r²SCAN run on symmetric tilt grain boundary in hcp Zr with tilt axis [1-210] and grain boundary plane (20-21) finished: shortest Zr–Zr interatomic distance = 2.96 angstrom